Within RS-DDH, a tin dopant on a germanium site in GeSi₁₁ (R3) (on 1 of 4 sublattice sites) is found to have a calculated widest gap near the Fermi level of 0.830 eV and a calculated gap between filled and empty levels of 0.830 eV.
Within r²SCAN, an iodine dopant on a selenium site in La₂CaSe₄ (I-42d) (on 1 of 16 sublattice sites) is found to have a lattice constant a of 9.057 Å, a lattice constant c of 9.228 Å, a mean distance from the doped site to its 9 nearest neighbours of 3.386 Å and a change in volume per atom of 1.772 %.
Within HSE06, the (100) surface of Na2Fe2OSe2 (I4/mmm) (6.0 Å film) is found to have a work function of 3.62 eV.
Within SOGGA, MoTa₃ (Immm) is found to have a density of states within about 0.4 eV of the Fermi level of 0.946 states/eV per atom.
The neutral lead vacancy (site 1 of 4) in Cd₃Pb₄S₅Te₂ (P1) (28-atom supercell, referenced to the pure elements) was studied in GGA-PBEsol, where its formation energy equals 1.84 eV.
CuBSe₂ (Pna2₁) was studied in SevenNet-l3i5 (machine-learned potential), where its shear modulus (Hill average) equals 32.31 GPa, its Young's modulus (Hill average) equals 84.15 GPa, its Poisson's ratio (Hill average) equals 0.302, its longitudinal speed of sound in a polycrystal equals 4.532 km/s, its transverse speed of sound in a polycrystal equals 2.413 km/s and its elastic Debye temperature equals 309.9 K.
LuWN3 (C2/c) was studied in SevenNet-l3i5 (machine-learned potential), where its elastic Debye temperature equals 286.4 K.
A (10-10) film of Y2RhGa3 (about 14 Å thick (on the ordered crystal's own axes), with In for the outermost Ga) was studied in HSE06, where its work function equals 3.31 eV.
Within r²SCAN, Cu₂CoRu (P4/mmm) (remark: doubtful) is found to have a lowest optical phonon at the zone centre (negative if imaginary) of 112.5 cm⁻¹.
the MgSrBaAs₂ (110) surface (Cmc2₁) (13.1 Å thick film) was studied in MS1, where its calculated band gap equals 1.19 eV.
Within r2SCAN-L, Ge substituting for Al in LiHfPtAl (F-43m) (1 in 8) (remark: doubtful: it includes the strain energy of another functional's geometry) is found to have a substitution energy of 1.52 eV.
Within HSE06, NbHf₅N₆ (P-6m2) is found to have a density of states within about 0.4 eV of the Fermi level of 0.208 states/eV per atom.